DFT results

With r²SCAN-D4//ωB97X-D3(BJ), we obtain for the Ta(CH₃)₃Cl + SiH₃Cl abstraction channel of the gas-phase Ta(CH₃)₃Cl₂ + SiH₃ reaction (remark: the same calculation in ωB97M-V missed its lab check on transition metals' reaction enthalpies; strong spin-orbit coupling is left out) an enthalpy change of the reaction at 298 K of -13.2 kJ/mol.
Calculations on the gas-phase reaction MoOCl4 + SiH(OSiH3)3 → MoO(Si(OSiH3)3)Cl3 + HCl (second reactant: a molecular model of a hydride; surface modeled: silica) with PW6B95-D3(BJ)//ωB97X-D3(BJ) (remark: not checked against measurements; a species has a lower, rearranged form) yield an enthalpy change of the reaction at 298 K of 16.7 kJ/mol.
With r²SCAN+rVV10//PBE0-D3(BJ), we obtain for the gas-phase reaction Al(CH2CHCH2)(CH3)2 → Al(CH2CHCH)(CH3) + CH4 (remark: not checked against measurements) a reaction enthalpy Δ_rH at T = 298 K of 100.7 kJ/mol.
With PBE0-D3(BJ), we obtain for the gas-phase reaction Si2H6 → SiH2 + SiH4 a reaction enthalpy ΔH_r at T = 298 K of 246.4 kJ/mol and a reaction entropy ΔS_r (298 K, 1 bar) of 138 J/(mol K).
Calculations on the gas-phase reaction HfF3 → HfF2 + F with ωB97M(2)//PBE0-D3(BJ) (remark: not checked against measurements) yield a reaction enthalpy Δ_rH at T = 298 K of 643.0 kJ/mol.
Calculations on the gas-phase reaction Al(N(CH3)2)2(MeCp) → Al(cyclo[C(CH2)CHCHCHCH])(N(CH3)2) + HN(CH3)2 with ωB97M-V//PBE0-D3(BJ) (remark: not checked against measurements) yield a reaction enthalpy Δ_rH at T = 298 K of 231.4 kJ/mol.
Calculations on the gas-phase reaction Pb(OiPr)2 → Pb(OH)(OiPr) + propene with r²SCAN-D4//PBE0-D3(BJ) (remark: not checked against measurements) yield a reaction enthalpy ΔH_r at T = 298 K of 63.5 kJ/mol.
Calculations on the gas-phase reaction ZrCp(NMe2)3 + HF → ZrCpF(NMe2)2 + HNMe2 with ωB97M-V//PBE0-D3(BJ) (remark: not checked against measurements) yield a reaction enthalpy ΔH_r at T = 298 K of -121.6 kJ/mol, a reaction Gibbs free energy at 298 K and 1 bar of -131 kJ/mol, a reaction Gibbs free energy at 500 K and 1 bar of -138 kJ/mol and a reaction Gibbs free energy at 700 K and 1 bar of -144 kJ/mol.
Calculations on the protolysis reaction ScCl₃(g) + CH₃CH(CH₃)OH(g) → Sc(CH₃CH(CH₃)O)Cl₂(g) + HCl(g) with ωB97M-V//ωB97X-D3(BJ) (remark: this method missed its lab check on transition metals' reaction enthalpies) yield an enthalpy change of the reaction at 298 K of 6.9 kJ/mol, a free enthalpy of reaction Δ_rG at 100 °C and 1 bar of 13.3 kJ/mol, a free enthalpy of reaction Δ_rG at 200 °C and 1 bar of 15.7 kJ/mol, a free enthalpy of reaction Δ_rG at 300 °C and 1 bar of 18.1 kJ/mol and a free enthalpy of reaction Δ_rG at 400 °C and 1 bar of 20.4 kJ/mol.
With ωB97M-V//ωB97X-D3(BJ), we obtain for the gas-phase ligand exchange RuCl4 + SiH3N(CH3)2 → Ru(N(CH3)2)Cl3 + SiH3Cl (remark: not checked against measurements; a ground state's spin is unsure) an enthalpy change of the reaction at 298 K of -84.8 kJ/mol, a free enthalpy of reaction Δ_rG at 100 °C and 1 bar of -83.6 kJ/mol, a free enthalpy of reaction Δ_rG at 200 °C and 1 bar of -83.4 kJ/mol, a free enthalpy of reaction Δ_rG at 300 °C and 1 bar of -83.3 kJ/mol and a free enthalpy of reaction Δ_rG at 400 °C and 1 bar of -83.2 kJ/mol.
With r²SCAN+rVV10//PBE0-D3(BJ), we obtain for the gas-phase reaction AlH2(N(CH3)2) → AlH(N(CH3)2) + H (remark: not checked against measurements) a reaction enthalpy Δ_rH at T = 298 K of 341.2 kJ/mol.
With CCSD(T)//PBE0-D3(BJ), we obtain for the gas-phase reaction Al(CH3)BrCl → AlCl + CH3Br (remark: not checked against measurements) a reaction enthalpy Δ_rH at T = 298 K of 280.6 kJ/mol.
With ωB97M-V//PBE0-D3(BJ), we obtain for the gas-phase reaction SnF4 + NH3 → SnF3(NH2) + HF (remark: not checked against measurements) a reaction enthalpy ΔH_r at T = 298 K of 22.2 kJ/mol, a reaction Gibbs free energy at 298 K and 1 bar of 16 kJ/mol, a reaction Gibbs free energy at 500 K and 1 bar of 12 kJ/mol and a reaction Gibbs free energy at 700 K and 1 bar of 7 kJ/mol.
With rev-vdW-DF2//PBE0-D3(BJ), we obtain for the gas-phase reaction Al(N(CH3)2)Cl2 → AlCl2 + N(CH3)2 (remark: not checked against measurements) a reaction enthalpy Δ_rH at T = 298 K of 361.1 kJ/mol.
Calculations on the gas-phase reaction Al(CH3CH(CH2)CH3)2I → AlI + CH3CH(CH3)CH2CH2CH(CH3)CH3 with ωB97M(2)//PBE0-D3(BJ) (remark: not checked against measurements) yield a reaction enthalpy Δ_rH at T = 298 K of 88.2 kJ/mol.
Calculations on the gas-phase reaction AlH2(OMe) → AlH + MeOH with r²SCAN-D4//PBE0-D3(BJ) (remark: not checked against measurements) yield a reaction enthalpy ΔH_r at T = 298 K of 274.3 kJ/mol.
With CCSD(T)//PBE0-D3(BJ), we obtain for the gas-phase reaction cyclo[CH(SiCl3)CHCHCHCH] → cyclo[C(SiCl3)CHCHCHCH] + H (remark: not checked against measurements) a reaction enthalpy Δ_rH at T = 298 K of 349.0 kJ/mol.
Calculations on the gas-phase reaction ZrCl3(NEtMe) → ZrCl3(NHMe) + C2H4 with PBE0-D3(BJ) (remark: not checked against measurements) yield a reaction enthalpy ΔH_r at T = 298 K of 103.0 kJ/mol and a reaction entropy ΔS_r (298 K, 1 bar) of 167 J/(mol K).
Calculations on the gas-phase oxidative addition Ru(acac)2(CO) + SiH4 → RuH(SiH3)(acac)2(CO) (acac: acetylacetonate) with r²SCAN-D4//ωB97X-D3(BJ) (remark: the same calculation in ωB97M-V missed its lab check on transition metals' reaction enthalpies; a species has a lower, rearranged form) yield an enthalpy change of the reaction at 298 K of -21.9 kJ/mol.
With r²SCAN-D4//ωB97X-D3(BJ), we obtain for the gas-phase ligand exchange MoHCp(CO)3 + AlH3 → MoH2(CO)3 + AlH2Cp (remark: not checked against measurements; a species has a lower, rearranged form) an enthalpy change of the reaction at 298 K of 228.5 kJ/mol.
With RPBE//PBE0-D3(BJ), we obtain for the gas-phase reaction Al(C2H5)2(CH3) → Al(C2H5)(CH2)(CH3) + CH3 (remark: not checked against measurements) a reaction enthalpy Δ_rH at T = 298 K of 307.4 kJ/mol.
Calculations on the vapor-phase oxidative addition (OA) step Ni(CO)₃ + H₂O → NiH(OH)(CO)₃ with CCSD(T)//ωB97X-D3(BJ) (remark: the same calculation in ωB97M-V missed its lab check on transition metals' reaction enthalpies; a large T1 diagnostic) yield an enthalpy change of the reaction at 298 K of 117.6 kJ/mol.
Calculations on the gas-phase reaction SnCl3(NHtBu) → SnCl3(NH2) + Me2C=CH2 with r²SCAN-D4//PBE0-D3(BJ) (remark: not checked against measurements) yield a reaction enthalpy ΔH_r at T = 298 K of 70.5 kJ/mol.
With CCSD(T)//PBE0-D3(BJ), we obtain for the gas-phase reaction CH3CH(CH3)NCHCH3 → CH3CHNCHCH3 + CH3 (remark: not checked against measurements) a reaction enthalpy Δ_rH at T = 298 K of 321.5 kJ/mol.
With PW6B95-D3(BJ)//ωB97X-D3(BJ), we obtain for the gas-phase reaction SiCl3(CH2CH2CH3) + SiF(OH)(OSiH3)2 → SiCl2(CH2CH2CH3)(OSiF(OSiH3)2) + HCl (second reactant: a molecular model of a silanol beside a fluoride; surface modeled: silica) (remark: not checked against measurements) an enthalpy change of the reaction at 298 K of -46.4 kJ/mol.
Calculations on the gas-phase reaction SiH3(NiPr2) → SiH3(NHiPr) + propene with CCSD(T)//PBE0-D3(BJ) (remark: not checked against measurements) yield a reaction enthalpy ΔH_r at T = 298 K of 60.8 kJ/mol.
With ωB97M(2)//PBE0-D3(BJ), we obtain for the gas-phase reaction InH2(NMe2) → InH + HNMe2 (remark: not checked against measurements) a reaction enthalpy ΔH_r at T = 298 K of 26.6 kJ/mol.
With ωB97M-V//PBE0-D3(BJ), we obtain for the gas-phase reaction V(NEt2)4 + NH3 → V(NH2)(NEt2)3 + HNEt2 (remark: not checked against measurements) a reaction enthalpy ΔH_r at T = 298 K of 11.4 kJ/mol, a reaction Gibbs free energy at 298 K and 1 bar of -2 kJ/mol, a reaction Gibbs free energy at 500 K and 1 bar of -13 kJ/mol and a reaction Gibbs free energy at 700 K and 1 bar of -24 kJ/mol.
With PW6B95-D3(BJ)//ωB97X-D3(BJ), we obtain for the gas-phase protolysis RhH(CO)4 + CH3OH → Rh(CH3O)(CO)4 + H2 (remark: the same calculation in ωB97M-V missed its lab check on transition metals' reaction enthalpies) an enthalpy change of the reaction at 298 K of 97.2 kJ/mol.
Calculations on the protolysis reaction Zn(C₂H₅)₂(g) + CH₃CH(CH₃)OH(g) → Zn(CH₃CH(CH₃)O)(C₂H₅)(g) + C₂H₆(g) with CCSD(T)//ωB97X-D3(BJ) yield an enthalpy change of the reaction at 298 K of -77.5 kJ/mol.
With CCSD(T)//PBE0-D3(BJ), we obtain for the gas-phase reaction Zn(OiPr)2 + H2O → Zn(OH)(OiPr) + iPrOH (remark: not checked against measurements) a reaction enthalpy ΔH_r at T = 298 K of 7.7 kJ/mol.
With CCSD(T)//PBE0-D3(BJ), we obtain for the gas-phase reaction Al(OMe)3 + HF → AlF(OMe)2 + MeOH (remark: not checked against measurements) a reaction enthalpy ΔH_r at T = 298 K of -46.8 kJ/mol.